| Crystal | System | Functional | Remark | ¹⁷O quadrupolar coupling constant C_Q [MHz] |
|---|---|---|---|---|
| amorphous InGaZnO4 generated with a cooling rate of 3 K/ps | O atom (bonded to 1 In, 1 Ga and 1 Zn; 2.47 Å from the defect) at interstitial H (charge -1; as H on metal; nearest metals Zn at 1.7 Å, In at 2.0 Å, Ga at 2.4 Å, Zn at 3.0 Å and Ga at 3.1 Å) | LAK on r2SCAN geometries | such values missed their lab check; a learned potential made the glass; usually not the lowest form at this charge | 5.09 |